DFT results

C10H20MgO12 (P-1, No. 2), pressure: 1.5 GPa by HLE17 -> effective mass of electrons 2.51 m0